{"formula": "NiCoZr2Sb2", "sg": "I-42d", "case": "(110) facet, 4.3 Å film", "xc": "r²SCAN", "mean nearest-neighbor separation [angstrom]": 2.453, "vertical distance between the film's topmost and bottommost nuclei [angstrom]": 2.577, "smallest interatomic separation [angstrom]": 2.310}
{"formula": "Mg3ZnAl3Ge2", "sg": "P-62m", "case": "(10-10) surface, 17.5 Å film", "xc": "r²SCAN", "mean nearest-neighbor separation [angstrom]": 2.639, "vertical distance between the film's topmost and bottommost nuclei [angstrom]": 16.02, "smallest interatomic separation [angstrom]": 2.554}
{"formula": "CdK2Cs2P2", "sg": "R-3m", "case": "(11-20) facet, 5.8 Å film", "xc": "HSE06", "mean nearest-neighbor separation [angstrom]": 2.939, "vertical distance between the film's topmost and bottommost nuclei [angstrom]": 3.442, "smallest interatomic separation [angstrom]": 2.420}
{"formula": "Ni2PdFe2", "sg": "P4/mbm", "case": "(100) facet, 10.1 Å film", "xc": "PBEsol", "mean nearest-neighbor separation [angstrom]": 2.415, "vertical distance between the film's topmost and bottommost nuclei [angstrom]": 8.774, "smallest interatomic separation [angstrom]": 2.353}
{"formula": "cementite-type Cr3C", "case": "(010) facet, 9.9 Å film", "xc": "r²SCAN", "mean nearest-neighbor separation [angstrom]": 1.996, "vertical distance between the film's topmost and bottommost nuclei [angstrom]": 8.649, "smallest interatomic separation [angstrom]": 1.935}
{"formula": "Li2RbF3", "sg": "I4/mmm", "case": "(100) facet, 7.7 Å film", "xc": "HSE06", "mean nearest-neighbor separation [angstrom]": 2.017, "vertical distance between the film's topmost and bottommost nuclei [angstrom]": 5.988, "smallest interatomic separation [angstrom]": 1.796}
{"formula": "Fe4MoHf5", "sg": "P4/mmm", "case": "(110) facet, 6.6 Å film", "xc": "r²SCAN", "mean nearest-neighbor separation [angstrom]": 2.713, "vertical distance between the film's topmost and bottommost nuclei [angstrom]": 4.639, "smallest interatomic separation [angstrom]": 2.664}
{"formula": "CuScSe2", "sg": "P3m1", "case": "(11-20) facet, 7.8 Å film", "xc": "HSE06", "mean nearest-neighbor separation [angstrom]": 2.447, "vertical distance between the film's topmost and bottommost nuclei [angstrom]": 6.304, "smallest interatomic separation [angstrom]": 2.385}